Compound & System & Theory & Remark & Harm. freq. [cm-1] & Harmonic freq. (deuterated, H → D) [cm-1] \\
\hline
hydroxylated (101) face of α-cristobalite SiO$_{2}$ with 4.9 OH nm⁻² present as single silanols & band of the symmetric Mo-Cl stretch of Cl bonded to Mo (one mode per cell) at the reacting site after the step O-H* + MoCl5 → O-MoCl4* + HCl, lateral cell size 1.6 nm² & r2SCAN+rVV10 & such values missed their lab check in r2SCAN+rVV10; the product may have lower forms; less sure, as it couples to atoms that were held & 402 & 403 \\